clean Si(001)-2×1, band of the symmetric Si-Cl stretch of Cl bonded to Si (one mode per cell) at the reacting site after the step SiH2Cl2(g) → SiHCl2* + H* (at the two atoms of one dimer (bare Si and bare Ge)), 2.4 nm² cell by rev-vdW-DF2 (remark: the product may have lower forms) -> d_avg of the bonds involved in the stretching mode 2.069 angstrom
hydroxylated α-cristobalite SiO2(101) (single silanols, 4.9 OH/nm²), band of the antisymmetric N-H stretch of NH2 bonded to Hf and N (one mode per cell) at the reacting site after the step O-HfCl3* + N2H4 → O-HfCl2(NHNH2)* + HCl (earlier: HfCl4 binds at O-H and loses Cl as HCl), computational cell 1.6 nm² in area by DFT-PBEsol (remark: the product may have lower forms) -> d_avg of the bonds involved in the stretching mode 1.026 angstrom